Computed values

compound & symmetry & case & theory & remark & result \\
\hline
Pt & Fm-3m & Ga on Pt's site at the 1/2⟨110⟩ 60° dislocation, Burgers vector 1/2⟨110⟩, line along ⟨110⟩, glide plane (111), one defect per 8.3 Å of line & RPBE on PBEsol geometries & the same calculation in r2SCAN missed its lab check in other metals & binding energy to the dislocation (positive = attractive) 0.17 eV \\
gallium phosphide & #216 & Si_P substitutional defect at a 90° Shockley partial with Ga core, Burgers vector 1/6⟨112⟩, line along ⟨110⟩, glide plane (111), core structure: glide set, with the double-period reconstruction, one defect per 15.4 Å of line & HSE06 on r²SCAN geometries & the same calculation in r2SCAN missed its lab check in Si; includes the potential of a charged line, which depends on the cell & binding energy to the dislocation in charge state -1 (positive = attractive) 0.24 eV \\
silicon & #227 & Zn_i at the Frank partial (vacancy type), Burgers vector 1/3⟨111⟩, line along ⟨110⟩, fault plane (111), core structure: 5/7 ring, with every atom fourfold, one defect per 15.4 Å of line & r²SCAN & this method missed its lab check & dislocation binding energy with the Fermi level at the middle of the band gap, positive if attractive, defect charge +1 in the bulk and 0 at the dislocation core 1.43 eV; binding energy to the dislocation in charge state +1 (positive = attractive) 1.19 eV; binding energy to the dislocation in charge state 0 (positive = attractive) 1.44 eV \\
aluminum arsenide & #216 & substitutional As on the Al site at the As-core 30° Shockley partial, Burgers vector 1/6⟨112⟩, line along ⟨110⟩, glide plane (111), core structure: glide set, with its core atoms paired along the line, one defect per 16.1 Å of line & HSE06 on r²SCAN geometries & the same calculation in r2SCAN missed its lab check in Si & E$_b$ to the dislocation (E$_b$ > 0 attractive), E$_F$ − E$_{VBM}$ = 0.68 eV 0.36 eV; E$_b$ to the dislocation (E$_b$ > 0 attractive), E$_F$ − E$_{VBM}$ = 1.34 eV 0.91 eV \\
GaAs & F-43m & Fe on Ga's site at the Ga core of the Lomer edge dislocation, Burgers vector 1/2⟨110⟩, line along ⟨110⟩, glide plane (001), core structure: 5/7 ring, one defect per 16.0 Å of line & HSE06 on r²SCAN geometries & the same calculation in r2SCAN missed its lab check in Si; may be much too strong, as the cell's other dislocations add to the shear; the crystal between the cell's cores is strongly sheared & binding energy to the dislocation in charge state 0 (positive = attractive) 0.24 eV \\
gallium nitride & #186 & hydrogen interstitial at an a-type edge dislocation threading along [0001], Burgers vector 1/3⟨11-20⟩, line along [0001], glide plane (1-100), core structure: 8 ring, one defect per 10.4 Å of line & r²SCAN & this method missed its lab check in Si; the clean core has a lower form, which was corrected for; the core shifts or is rebuilt, so it depends on the defects' spacing & E$_b$ to the dislocation (E$_b$ > 0 attractive), E$_F$ − E$_{VBM}$ = 0.5 eV 2.57 eV; E$_b$ to the dislocation (E$_b$ > 0 attractive), E$_F$ − E$_{VBM}$ = 2.03 eV 3.57 eV \\
silicon carbide & #216 & iron on the silicon sublattice at the Si-core Lomer dislocation, Burgers vector 1/2⟨110⟩, line along ⟨110⟩, glide plane (001), core structure: 5/7 ring, one defect per 12.3 Å of line & HSE06 on r²SCAN geometries & the same calculation in r2SCAN missed its lab check in Si; the crystal between the cell's cores is strongly sheared & E$_b$ to the dislocation (E$_b$ > 0 attractive), E$_F$ − E$_{VBM}$ = 0.34 eV 1.11 eV; E$_b$ to the dislocation (E$_b$ > 0 attractive), E$_F$ − E$_{VBM}$ = 2.18 eV 1.10 eV \\
indium phosphide & #216 & In vacancy at the P core of the 60° perfect dislocation, Burgers vector 1/2⟨110⟩, line along ⟨110⟩, glide plane (111), core structure: glide set, with a 5/7 ring and a single period, one defect per 16.7 Å of line & r²SCAN & this method missed its lab check in Si; the core shifts or is rebuilt, so it depends on the defects' spacing; a neighbour fills the vacancy at the core or in the bulk & binding energy to the dislocation in charge state 0 (positive = attractive) 2.02 eV \\
zinc sulfide & #216 & O_S substitutional defect at a 30° Shockley partial with Zn core, Burgers vector 1/6⟨112⟩, line along ⟨110⟩, glide plane (111), core structure: glide set, unreconstructed, one defect per 15.2 Å of line & HSE06 on r²SCAN geometries & the same calculation in r2SCAN missed its lab check in Si & E$_b$ to the dislocation (E$_b$ > 0 attractive), E$_F$ − E$_{VBM}$ = 1.05 eV 0.31 eV; E$_b$ to the dislocation (E$_b$ > 0 attractive), E$_F$ − E$_{VBM}$ = 2.42 eV 0.47 eV \\
GaSb & F-43m & Mg on Ga's site at the Sb core of the 90° Shockley partial, Burgers vector 1/6⟨112⟩, line along ⟨110⟩, glide plane (111), core structure: glide set, with the double-period reconstruction, one defect per 17.3 Å of line & dielectric-dependent r²SCAN hybrid on r²SCAN geometries & the same calculation in r2SCAN missed its lab check in Si; includes the potential of a charged line, which depends on the cell; an electronic state is unsure & binding energy to the dislocation in charge state -1 (positive = attractive) 0.65 eV \\
aluminum nitride & #186 & Ca substituting for Al at a mixed (a+c) threading dislocation, b = (1/3)⟨11-23⟩, u = [0001], gliding on (1-100), lowest-energy core of those found, linear defect density 1/(10.0 Å) & HSE06 on r²SCAN geometries & the same calculation in r2SCAN missed its lab check in Si; may not be converged with the cell's size & E$_b$ to the dislocation (E$_b$ > 0 attractive), E$_F$ − E$_{VBM}$ = 1.35 eV 3.67 eV; E$_b$ to the dislocation (E$_b$ > 0 attractive), E$_F$ − E$_{VBM}$ = 4.15 eV 2.90 eV \\
zinc selenide & #216 & vacant Se site at the Se-core 30° Shockley partial dislocation, b = (1/6)⟨112⟩, line along ⟨110⟩, gliding on (111), most stable core structure found, 16.0 Å of dislocation line per defect & r²SCAN & this method missed its lab check in Si & binding energy to the dislocation in charge state 0 (positive = attractive) 1.36 eV \\
cadmium telluride & #216 & Al on Cd's site at the Cd core of the Frank partial of interstitial type, 1/3⟨111⟩ partial dislocation, line along ⟨110⟩, fault in the (111) plane, core configuration of lowest energy found, periodic images of the defect 18.5 Å apart along the line & HSE06 on r²SCAN geometries & the same calculation in r2SCAN missed its lab check in Si; includes the potential of a charged line, which depends on the cell & E$_b$ to the dislocation (E$_b$ > 0 attractive), E$_F$ − E$_{VBM}$ = 0.93 eV 0.56 eV; E$_b$ to the dislocation (E$_b$ > 0 attractive), E$_F$ − E$_{VBM}$ = 1.49 eV 0.56 eV \\
aluminum antimonide & #216 & Sb-site O in the core of the 90° Sb-core Shockley partial, Burgers vector 1/6⟨112⟩, line along ⟨110⟩, glide plane (111), core structure: glide set, with the double-period reconstruction, one defect per 17.5 Å of line & dielectric-dependent r²SCAN hybrid on r²SCAN geometries & the same calculation in r2SCAN missed its lab check in Si; includes the potential of a charged line, which depends on the cell & binding energy to the dislocation in charge state -1 (positive = attractive) 2.48 eV \\
tantalum & #229 & 1/2⟨111⟩ edge dislocation with an He interstitial, b = 1/2⟨111⟩, line direction ⟨112⟩, slip plane (110), defect spacing of 8.0 Å along the line & PBEsol & the same calculation in r2SCAN missed its lab check & binding energy to the dislocation (positive = attractive) 0.65 eV \\
germanium & #227 & B dopant on the Ge lattice site at the Shockley partial with 90° between its line and Burgers vector, Burgers vector 1/6⟨112⟩, line along ⟨110⟩, glide plane (111), core structure: glide set, with the single-period reconstruction, one defect per 16.1 Å of line & dielectric-dependent r²SCAN hybrid on r²SCAN geometries & the same calculation in r2SCAN missed its lab check in Si; an electronic state is unsure & binding energy to the dislocation in charge state -1 (positive = attractive) 0.41 eV \\